Calculated properties

Q: What does r2SCAN meta-GGA give for gold on a lattice site neighboring an interstitial vanadium atom in diamond cubic Si [Fd-3m] (μ_tot(q = 0) = 2 μB, μ_tot(q = -1) = 3 μB)?
A: The mass-weighted displacement ΔQ between the charge states (0/-1) is 0.76 amu^½ Å and the largest displacement of an atom between the charge states (0/-1) is 0.04 Å.